First-principles data

1. Rh(C2H4)2(acetylacetonato) complex on Rh(111) pre-dosed with 10.2 O per nm², 1.57 nm² cell, acac: acetylacetonate: rev-vdW-DF2 (remark: includes a transfer of charge that depends on the cell, and is probably overstated) net charge of the adsorbed species by Bader analysis 0.65 e, adsorption-induced work function change -1.35 eV, ω_max of the adsorbate (harmonic) 3141 1/cm
2. amorphous InGaZnO_x (In/Ga/Zn molar ratio 1/3/2), O atom (bonded to 2 Ga and 1 Zn; 3.10 Å from the defect) at interstitial H (charge -1; as a hydroxyl; nearest metals Zn at 2.6 Å, Zn at 2.7 Å, Ga at 2.7 Å, In at 2.8 Å and Ga at 2.9 Å): r²SCAN (remark: such values missed their lab check; a learned potential made the glass; metals trap two of the electrons, and in HSE06 such forms are almost never as stable as charge +1; the sign means little, as η is near 1) nuclear quadrupole coupling constant C_Q of ¹⁷O 5.40 MHz, quadrupolar asymmetry parameter η_Q 0.91
3. gas-phase formation of ZrClI3 and HCl from ZrCl2I2 and HI by protonolysis: PW6B95-D3(BJ)//ωB97X-D3(BJ) (remark: the same calculation in ωB97M-V missed its lab check on transition metals' reaction enthalpies) reaction enthalpy ΔH_r (298 K) 9.9 kJ/mol
4. amorphous InGaZnO_x (In/Ga/Zn molar ratio 1/4/1), Zn atom (bonded to 4 O; 2.39 Å from the defect) at interstitial H (charge +1; as a hydroxyl; nearest metals Zn at 2.4 Å, Ga at 2.6 Å, In at 2.7 Å, Ga at 2.9 Å and Ga at 3.3 Å): r²SCAN (remark: such values missed their lab check; a learned potential made the glass) ⁶⁷Zn quadrupolar coupling constant C_Q 18.0 MHz, quadrupolar asymmetry parameter η_Q 0.84
5. amorphous GaZnO_x (Ga/Zn = 5/1), O atom (bonded to 2 Ga and 1 Zn; 3.53 Å from the defect) at an O vacancy (charge 0; the missing O was bonded to 3 Ga; nearest metals Ga at 1.2 Å, Ga at 1.7 Å, Ga at 2.6 Å, Ga at 3.1 Å and Ga at 3.1 Å): r²SCAN (remark: not checked against measurements; a learned potential made the glass; includes a lasting rearrangement of the glass; with the core hole its sign may differ) O 1s XPS binding energy shift (initial-state approximation) referenced to the mean of all O sites in the defect-free film -0.64 eV, change in the atom's initial-state O 1s binding energy on introducing the defect -0.61 eV
6. cubic calcium fluoride (space group Fm-3m), diffusion of the Be_Ca-V_Ca complex, path: the lowest for long-range travel, charge -2: r²SCAN (remark: a rival form or path lies close; not checked against measurements) activation energy for migration under hydrostatic strain, volume change -1.5% 1.768 eV, activation energy for migration under hydrostatic strain, volume change +1.5% 1.625 eV, activation energy for migration in the most favorable orientation, (001) biaxial strain of -2% 1.602 eV, activation energy for migration in the most favorable orientation, (001) biaxial strain of +2% 1.433 eV, lowest migration barrier over all orientations with uniaxial stress along [110] giving -1% strain 1.665 eV, lowest migration barrier over all orientations with uniaxial stress along [110] giving +1% strain 1.657 eV
7. hydroxylated wurtzite ZnO(10-10) with 3.0 terminal OH, 3.0 bridging OH and 3.0 H2O per nm², O atom (in C4H10AlO; bonded to C and Al; accepting an H bond from O) of the adsorbed product of the step O-H* + AlMe2(OiPr) → O-AlMe(OiPr)* + CH4, coverage 0.75 per nm²: HSE06 ΔSCF on r2SCAN+rVV10 geometries (remark: not checked against measurements; the product may have lower forms) ΔE_B(O 1s) relative to gas-phase Al(CH3)2(OiPr) (O bonded to C and Al) -0.92 eV
8. gaseous SF5Cl, name: chloropentafluorosulfur: binary-encounter-Bethe (BEB) theory on G0W0 levels//ωB97X-D3(BJ) (remark: not checked against measurements) σ_ion (total, electron impact, 15 eV) 0.284 Å², σ_ion (total, electron impact, 20 eV) 1.68 Å², σ_ion (total, electron impact, 30 eV) 5.05 Å², σ_ion (total, electron impact, 50 eV) 8.85 Å², σ_ion (total, electron impact, 70 eV) 10.4 Å², σ_ion (total, electron impact, 100 eV) 11.1 Å²
9. (NH2 + H)/GaN(10-10) (1 NH2 per top Ga site, 1 H per top N site), etch step *Ga + *NH + HF(g) + HF(g) → *Ga-F + *NH-H + HF(g) (HF splitting its H-F bond over Ga and NH, with a second HF as the proton's relay), 0.99 nm² cell: HSE06-D3(BJ)//r2SCAN+rVV10 (remark: not checked against measurements; other bonds change too) overall reaction energy (isolated reactants to isolated products) -0.23 eV
10. the gas-phase protolysis NiH(tmeda)Cl + H2 → NiH2(tmeda) + HCl, tmeda: tetramethylethylenediamine: ωB97X-D3(BJ) (remark: a ground state's spin is unsure) d(Ni-Cl) for the reacting bond of reactant 1 2.23 Å, Ni–Cl Mayer bond order in the first reactant (reacting bond) 0.76, Hirshfeld charge of Ni in the first reactant 0.18 e
11. CH3C(C)CH3(ads) → CH3C(C)CH2(ads) + H(ads) on RuAl(110) with mixed Al/Ru termination: harmonic transition-state theory on optB88-vdW//rev-vdW-DF2 (remark: the same calculation in rev-vdW-DF2 missed its lab check on barriers) log₁₀ of the forward rate constant k_f (s⁻¹) at 200 °C 5.8, log₁₀ of the forward rate constant k_f (s⁻¹) at 300 °C 6.9, log₁₀ of the forward rate constant k_f (s⁻¹) at 400 °C 7.7, log10 of the site-normalized backward rate constant in s⁻¹ at unit coverages, 300 °C 4.7
12. β-ZrF4(100) with one added ZrF4 unit, reaction Zr(CF3COO)3* + F* → ZrF(CF3COO)3(g) at the added Zr atom (originally bonded to 6 F), 1.54 nm² cell: r2SCAN+rVV10 (remark: not checked against measurements) ΔE_des of the etch product 3.61 eV
13. amorphous InGaZnO_x (In/Ga/Zn molar ratio 2/1/1), O atom (bonded to 1 In, 1 Ga and 1 Zn; 2.51 Å from the defect) at an O vacancy holding one H (charge +1; as H on metal; the missing O was bonded to 1 In and 2 Ga; nearest metals Ga at 1.7 Å, Ga at 2.2 Å, In at 2.3 Å, In at 3.0 Å and Zn at 3.4 Å): r²SCAN (remark: not checked against measurements; a learned potential made the glass; without the cell's charged background, about 0.2 eV higher per unit of positive charge; with the core hole its sign may differ) O 1s XPS binding energy shift (initial-state approximation) referenced to the mean of all O sites in the defect-free film -0.08 eV, change in the atom's initial-state O 1s binding energy on introducing the defect 0.36 eV
14. a 6-atom Bi cluster on hydroxylated monoclinic HfO2(-111), with 2.3 terminal OH and 2.3 bridging OH per nm², unreacted with the surface: HSE06+D3(BJ)//r2SCAN+rVV10 (remark: the same calculation in r2SCAN+rVV10 missed its lab check) E(heaped or upright) − E(flat-lying) -1.35 eV
15. a shorted capacitor of polar (Pca21) Hf0.5Zr0.5O2 (001) between O-ended RuO2(100) electrodes, 8 cation planes thick, ordered alloy, rutile RuO2 strained to fit the film, abrupt single-domain model, polarization counted from cubic fluorite, with 1/2 O removed for each outermost cation at its top interface, polarized away from the top interface: RPBE on r2SCAN+rVV10 geometries (remark: the same calculation in HSE06 missed its lab check; sensitive to spin) n-type Schottky barrier with polarisation pointing away from the interface 1.92 eV, Schottky barrier for electrons Φ_Bn (P toward the contact) 1.58 eV, hole barrier Φ_h at the interface with negative bound polarization charge 2.22 eV, hole barrier height for polarization directed toward the interface 2.56 eV
16. V_O near the m-HfO2(001)/a-SiO2 interface, 6.2 Å into the amorphous SiO2 from interface 1: HISS (remark: one site in one model; shallow levels aren't counted; includes a wider rearrangement of the stack) thermodynamically stable charge state at E_F = E_VBM of monoclinic HfO2 2 e
17. amorphous InGaZnO_x (In/Ga/Zn molar ratio 3/2/1), In atom (bonded to 5 O; to 6 O without the defect; 2.46 Å from the defect) at an O vacancy holding one H (charge +1; as H on metal; the missing O was bonded to 1 In, 1 Ga and 2 Zn; nearest metals Ga at 1.9 Å, Zn at 2.3 Å, In at 2.5 Å, Zn at 2.6 Å and Ga at 3.2 Å): LAK on r2SCAN geometries (remark: such values missed their lab check, which had only other elements; a learned potential made the glass; includes a lasting rearrangement of the glass; the sign means little, as η is near 1) QCC C_Q for In-115 144 MHz
18. a-SiOCN (11 at.% H, Si40O40N18C10H14 supercell), reaction Si-O + CH3OH → Si-OCH3 + H-O of one molecule with one Si-O bond, at one 1.6 Å bond picked as typical, with the attacked Si bonded to 3 O and 1 C, and the leaving O to 2 Si at an angle of 120° to the bond: r2SCAN+rVV10 (remark: not checked against measurements; the glass is a bond-switching model) reactant complex energy with respect to the isolated molecule and the empty glass -0.81 eV
19. SiH2Cl2 adsorbed on hydroxylated MgO(111), with 13.1 bridging OH per nm², coverage 1.09 per nm², reacted: split into SiH2 (on O) and 2 × Cl (unbound), 2 Si-Cl bonds opened: rev-vdW-DF2//r2SCAN+rVV10 (remark: not checked against measurements; other products may be lower) reactive adsorption energy E_ads vs. gas-phase adsorbate (more negative = stronger binding) -0.95 eV
20. gas-phase metathesis reaction Ti(CH3CH(CH3)O)4 + Si2H6 ⟶ TiH(CH3CH(CH3)O)3 + CH3CH(CH3)OSiH2SiH3: ωB97M-V//ωB97X-D3(BJ) (remark: not checked against measurements; the saddle lies below the separated products) enthalpy of the singlet transition state relative to the separated reactants at 298 K 41.9 kJ/mol
21. zinc-blende ZnSe (space group F-43m), Cl on Se's site, charge +1, atom: Se with 4 Zn at 2.41 to 2.48 Å, 4.0 Å from the defect: HSE06 ΔSCF on r2SCAN geometries (remark: such values missed their lab check, which had only other elements) ΔBE(Se 3d) vs. defect-free bulk 0.41 eV
22. initially bare Al(111), then modified (added F: 4.8 per nm²), recoil ejection of AlF from the surface, kick along the outward normal to the group AlF as a whole with ligands that it shared with its neighbours, which has 8 Al-Al and 1 F-Al bonds to the surface and whose Al lies 4.36 Å below the highest atom, 0.83 nm² cell at 0 K: PBEsol on r2SCAN geometries (remark: the same calculation in r2SCAN missed its lab check on differences between elements' cohesive energies) ΔE for removal of neutral AlF to infinity (all atoms frozen) 5.00 eV
23. scandium–oxygen bond rupture by H2O2 in water, with the oxygen–oxygen bond preserved, for the Sc(OH)2(H2O)–OSi(OH)3 cluster representing scandium silicate, 3 further explicit waters, etchant at 1 mol/L, a path on which the metal first binds the new group: LC-ωPBE-D3(BJ)/SMD//B3LYP-D4 (remark: this method missed its lab check; the change with temperature is unreliable; the metal has fewer neighbors than in many solids, so may react far more easily than its film; the metal may hold too few waters; ωB97M-V's barriers on metals are below measured ones; forms with a further bridge, which can be much lower, were left out) log10 of the reaction rate per bond in 1/s from the Eyring equation at 80 °C with 1 M etchant 5.7
24. amorphous InZnO_x (In/Zn = 1/5), O atom (bonded to 4 Zn; 3.78 Å from the defect) at an O vacancy (charge +2; the missing O was bonded to 3 In and 1 Zn; nearest metals In at 2.3 Å, In at 2.4 Å, In at 2.7 Å, Zn at 2.8 Å and Zn at 3.2 Å): LAK on r2SCAN geometries (remark: such values missed their lab check; a learned potential made the glass) nuclear quadrupole coupling constant C_Q of ¹⁷O 1.28 MHz